Computed values

Task: estimate the r2SCAN + a Boltzmann-Landauer line model result for a polycrystalline fcc Cu interconnect line with no liner (trench twice as deep as wide, 295 K, diffuse walls, grains as long as the conductor is wide) (remark: not checked against measurements; some of the line model's inputs missed their lab checks).
Answer: resistivity from phonon scattering 1.66 μΩ cm, resistivity added by wall scattering (10 nm wide trench) 4.77 μΩ cm and resistivity added by wall scattering (20 nm wide trench) 2.37 μΩ cm